Simulation summary

YPt$_{2}$In$_{7}$ (space group I4/mmm, No. 139) by r²SCAN → resistivity times mean free path along worst axis 24.5 ×10⁻¹⁶ Ω m²
Sr$_{6}$In$_{2}$P (space group P2$_{1}$/c, No. 14) by r²SCAN → resistivity times mean free path along worst axis 167 ×10⁻¹⁶ Ω m², spin polarisation of current 31 %
Y$_{3}$Ru$_{2}$Rh (space group P4/mmm, No. 123) by r²SCAN → resistivity times mean free path along worst axis 13.0 ×10⁻¹⁶ Ω m²
Ca$_{3}$Zn$_{2}$Sb$_{4}$ (space group C2/m, No. 12) by r2SCAN+rVV10 → resistivity times mean free path along worst axis 251 ×10⁻¹⁶ Ω m²